Calculated properties

crystal; system; theory; remark; oxygen-17 quadrupolar coupling C_Q [MHz]
amorphous InGaZnO4 of low density (5.53 g/cm³); "O atom (bonded to 2 Ga and 1 Zn; 2.58 Å from the defect) at interstitial H (charge -1; as H on metal; nearest metals Zn at 1.7 Å, Zn at 1.9 Å, Zn at 2.1 Å, Ga at 2.7 Å and Zn at 2.7 Å)"; HSE06 on r2SCAN geometries; "such values missed their lab check; a learned potential made the glass; usually not the lowest form at this charge"; 5.99